Simulation summary

[PET-OMat-S (machine-learned potential)] Sc₅Ag₄Si [#123]: energy of formation = -0.34 eV per atom
[mBEEF] Fe₄PtPd [#216], ↑↑ spin arrangement: density of states within about 0.2 eV of the Fermi level = 0.514 states/eV per atom, largest spin moment on one atom = 2.814 μB